Computed values

Ni$_4$Au$_3$ intermetallic [I4/mmm, tetragonal], no spin
functional: DFT-HSE06
near-Fermi-level density of states (DOS, window half-width ≈ 0.4 eV): 0.471 states/eV per atom

WTi$_3$O$_8$ (tungsten titanium oxide) [Immm, orthorhombic], -1.2% biaxial strain in the (001) plane
functional: DFT-r2SCAN
remark: doubtful: the average over energy may be far from the value at the Fermi level itself, and can even change the other way
near-Fermi-level density of states (DOS, window half-width ≈ 0.4 eV): 0.367 states/eV per atom

ZrPd$_2$Si$_3$ (zirconium palladium silicide) [I4/mmm, tetragonal]
functional: DFT (LDA)
near-Fermi-level density of states (DOS, window half-width ≈ 0.4 eV): 0.352 states/eV per atom

PdFeOTe [Pmmn, orthorhombic], spins up-up-down-down
functional: DFT-PBEsol
near-Fermi-level density of states (DOS, window half-width ≈ 0.4 eV): 0.856 states/eV per atom
largest on-site spin moment: 2.792 Bohr magnetons
total energy with respect to the ferromagnetically initialised state: 131.2 meV per Fe atom

V$_2$CrMo$_3$Mn$_6$ intermetallic [I4mm, tetragonal], at 6 GPa
functional: MGGAC
near-Fermi-level density of states (DOS, window half-width ≈ 0.4 eV): 0.900 states/eV per atom

Fe$_8$Si (iron silicide) [I4/mmm, tetragonal], spins ferromagnetic
functional: OFR2
near-Fermi-level density of states (DOS, window half-width ≈ 0.4 eV): 1.157 states/eV per atom
spin polarization near E$_F$: 19.60 %
largest on-site spin moment: 1.530 Bohr magnetons

Mg8Ag6AlIn [I4/mmm]
functional: DFT-HSE06
near-Fermi-level density of states (DOS, window half-width ≈ 0.4 eV): 0.263 states/eV per atom

Mn$_2$PdAl$_3$ intermetallic [P4/mmm, tetragonal], spins ferromagnetic
functional: DFT-PBEsol
near-Fermi-level density of states (DOS, window half-width ≈ 0.4 eV): 0.507 states/eV per atom
spin polarization near E$_F$: -42.13 %
largest on-site spin moment: 2.101 Bohr magnetons